Calculated properties

Calculations on Sr2IrNbO6 (strontium iridium niobium oxide) (space group C2/m) with r2SCAN meta-GGA yield an energy separation ΔE to the next valence band of 0.01 eV.